Computed values

1. a free-standing (0001) film of 7 cation layers cut from α (corundum, R-3c) Al2O3, indexed on a 4.8 × 4.8 × 13.0 Å cell, 2×2 cell, bare, doped with 2 Ca for Al and 1 O vacancy per 78 Å² cell, dopants in the second cation layer: r2SCAN+rVV10 (remark: not checked against measurements) ECN_av(Ca) 4.4, average Ca bond length 2.274 Å, average Bader effective charge of Ca 1.60 e, Ca–Ca NN distance 4.54 Å, minimum Ca–oxygen vacancy separation 1.30 Å, mean change in the vectors of bonds distant from the dopant sites 0.01 Å